Cu3Se2O6Cl2 [C2/m]; r2SCAN+rVV10 and HSE06; strongest IR peak position 637 cm^-1; IR intensity of the most intense mode 1638 km/mol; total integrated IR intensity 5732 km/mol; highest infrared-active longitudinal optical mode frequency 837 cm^-1
NaErS2 [R-3m]; DFT-r2SCAN; strongest IR peak position 189 cm^-1; IR intensity of the most intense mode 1112 km/mol; total integrated IR intensity 1456 km/mol; highest infrared-active longitudinal optical mode frequency 314 cm^-1
SrBaSiO4 [P2_12_12_1]; DFT-r2SCAN; strongest IR peak position 931 cm^-1; IR intensity of the most intense mode 753 km/mol; total integrated IR intensity 4354 km/mol; highest infrared-active longitudinal optical mode frequency 1005 cm^-1
alpha-magnesium pyrovanadate; DFT-r2SCAN; strongest IR peak position 838 cm^-1; IR intensity of the most intense mode 1414 km/mol; total integrated IR intensity 8584 km/mol; highest infrared-active longitudinal optical mode frequency 1025 cm^-1
CoSb2-type iridium dinitride; DFT-r2SCAN; strongest IR peak position 848 cm^-1; IR intensity of the most intense mode 198 km/mol; total integrated IR intensity 588 km/mol; highest infrared-active longitudinal optical mode frequency 860 cm^-1
magnesium silicon diphosphide [Pna2_1]; DFT-r2SCAN; strongest IR peak position 493 cm^-1; IR intensity of the most intense mode 452 km/mol; total integrated IR intensity 1910 km/mol; highest infrared-active longitudinal optical mode frequency 532 cm^-1
LiNd2OsO6 [P21/c]; r2SCAN and HSE06; strongest IR peak position 308 cm^-1; IR intensity of the most intense mode 1123 km/mol; total integrated IR intensity 9004 km/mol; highest infrared-active longitudinal optical mode frequency 693 cm^-1
phase Egg (AlSiO4H); DFT-r2SCAN; strongest IR peak position 2962 cm^-1; IR intensity of the most intense mode 1527 km/mol; total integrated IR intensity 7725 km/mol; highest infrared-active longitudinal optical mode frequency 3045 cm^-1